{"formula": "B19 TiPt", "sg": "Pmma", "xc": "DFT (r2SCAN)", "spin moment of Ti [μB]": 0.34}
{"formula": "gamma-TiAl", "sg": "P4/mmm", "xc": "r²SCAN+D3", "spin moment of Ti [μB]": 0.00}